Computed values

TaMo2SnSe4S4 [P3m1]; PBE+D3(BJ); electronic density of states near the Fermi level (within about 0.4 eV): 0.323 states/eV per atom; alloy formation enthalpy from the P-6m2 parent compounds TaMo2SnS8 and TaMo2SnSe8: 3.336 meV atom⁻¹
Fe2P [P4/nmm], Mn substituting for Fe (13-fold site), 25% Mn; vdW-DF; electronic density of states near the Fermi level (within about 0.4 eV): 0.919 states/eV per atom; spin polarization near the Fermi level: -50.18 %; net spin magnetization integrated over the cell: 6.779 μB; largest local spin magnetic moment μ_spin: 2.909 μB
TiSSe [P-3m1], neutral Se vacancy, 24-atom cell; GFN1-xTB (tight binding) (remark: doubtful: it relaxed to a cell whose proportions differ from the given one's by over 8%); electronic density of states near the Fermi level (within about 0.4 eV): 0.905 states/eV per atom
TaNbMo2S8, two-dimensional crystal; DFT-PBE; electronic density of states near the Fermi level (within about 0.4 eV): 0.443 states/eV per atom; enthalpy of mixing from the two-dimensional end members NbMoS4 and TaMoS4 of the same structure type: -0.333 meV atom⁻¹